compound; symmetry; case; method; result
Ga7InTe2Se6; P1, triclinic; -; rVV10; "lattice constant a 3.961 Å; lattice constant b 6.840 Å; lattice constant c 16.99 Å"
Ca5In2; C2/c; Hg substituting for In, 1 in 8; hybrid DFT (HSE06); substitution energy 0.25 eV
InCu3O2; Cmce; (110) surface, 11.4 Å film; HISS; electron affinity 3.78 eV
LaZrCu; Cmcm; (001) surface, 4.9 Å film; SOGGA; work function 3.04 eV